DFT results

We ran LDA on the (10-10) surface of Ga6AsP2Sb3 (P31m) (6.2 Å film) (remark: doubtful: it includes the strain energy of another functional's geometry) and found that its surface energy σ is 0.62 J m-2.
When the (100) surface of Na2CdSnTe4 (I-42m, tetragonal) (slab thickness = 12.3 Å) is calculated with LDA (remark: doubtful: it includes the strain energy of another functional's geometry), the surface energy σ is 0.26 J m-2.
When the (100) surface of TiTaSi4 (Pmma, orthorhombic) (slab thickness = 7.1 Å) is calculated with PW91 (remark: doubtful: it includes the strain energy of another functional's geometry), the surface energy σ is 1.39 J m-2.
When the (010) surface of HfZr5N6 (C2/m) (14.5 Å film) is calculated with PET-OMAD-S (machine-learned potential), the surface energy σ is 2.77 J m-2.
We ran r²SCAN on the (010) surface of PdSe2 (Pa-3) (12.5 Å film) (remark: doubtful: it includes the strain energy of another functional's geometry) and found that its surface energy σ is 0.07 J m-2.
When the (010) surface of Na2LiN3O6 (Imm2, orthorhombic) (slab thickness = 5.1 Å) is calculated with revPBE (remark: doubtful: it includes the strain energy of another functional's geometry), the surface energy σ is 0.18 J m-2.
We ran r2SCAN+D3(BJ)-ATM on the (100) surface of CsCNS (Pnma, orthorhombic) (slab thickness = 12.3 Å) and found that its surface energy σ is 0.19 J m-2.
We ran r2SCAN+rVV10 on the (11-20) surface of TaWC (P3m1, trigonal) (slab thickness = 7.7 Å) and found that its surface energy σ is 4.00 J m-2.
We ran GGA-PBEsol on the (100) surface of CdO (P42/mnm) (6.1 Å film) and found that its surface energy σ is 0.53 J m-2. In the lab, CdO (Fm-3m) shows a mean surface energy of 0.5 J/m² (rough surface enthalpy from heat of dissolution of powder, heat of solution calorimetry).
We ran SCAN on the (100) surface of MgZnO2 (Pmn21) (9.8 Å film) (remark: doubtful: it includes the strain energy of another functional's geometry) and found that its surface energy σ is 1.38 J m-2.
When the (100) surface of matlockite-type BaFI (P4/nmm) (11.5 Å film) is calculated with SevenNet-0+D3(BJ) (machine-learned potential), the surface energy σ is 0.41 J m-2.
We ran r²SCAN on the (010) surface of Mg2ZnSi3N6 (Cm, monoclinic) (slab thickness = 4.6 Å) and found that its surface energy σ is 1.54 J m-2.
When the (11-20) surface of GaAlNP (R3m) (5.3 Å film) is calculated with WC (remark: doubtful: it includes the strain energy of another functional's geometry), the surface energy σ is 0.90 J m-2.
When the (110) surface of AuPdZn2 (Fm-3m) (6.6 Å film) is calculated with PET-OMat-S (machine-learned potential), the surface energy σ is 0.83 J m-2.
We ran GGA-PBEsol on the (10-10) surface of Cr3NiSb4 (P-3m1, trigonal) (slab thickness = 3.4 Å) and found that its surface energy σ is 1.02 J m-2.
We ran PET-OMat-S (machine-learned potential) on the (0001) surface of C40 niobium disilicide (P6_422, hexagonal) (slab thickness = 8.8 Å) and found that its surface energy σ is 1.87 J m-2.
When the (100) surface of tetragonal hafnium oxide (slab thickness = 10.8 Å) is calculated with GGA-PBE, the surface energy σ is 0.92 J m-2.
We ran PET-OMat-S (machine-learned potential) on the (110) surface of HfSnS4 (Imma, orthorhombic) (slab thickness = 5.1 Å) and found that its surface energy σ is 0.33 J m-2.
When the (100) surface of Sr2CuO3 (distrontium cuprate) (Immm, orthorhombic) (slab thickness = 3.6 Å) is calculated with GGA-PBE, the surface energy σ is 0.83 J m-2.
When the (110) surface of RbBr (rubidium bromide) (Pm-3m, cubic) (slab thickness = 5.6 Å) is calculated with PET-MAD-S 1.6 (machine-learned potential), the surface energy σ is 0.19 J m-2.
When the (11-20) surface of Ti2InC MAX phase (slab thickness = 6.2 Å) is calculated with GGA-PBE, the surface energy σ is 2.14 J m-2.
When the (11-20) surface of Cd5S2SeTe2 (R3m) (6.5 Å film) is calculated with GGA-PBE (remark: doubtful: it includes the strain energy of another functional's geometry), the surface energy σ is 0.24 J m-2.
When the (11-20) surface of ilmenite magnesium metastannate (slab thickness = 7.9 Å) is calculated with r2SCAN+D3(BJ) (remark: doubtful: it includes the strain energy of another functional's geometry), the surface energy σ is 1.99 J m-2.
We ran LDA on the (110) surface of LiSi2N3 (Cmc21) (9.1 Å film) and found that its surface energy σ is 1.99 J m-2.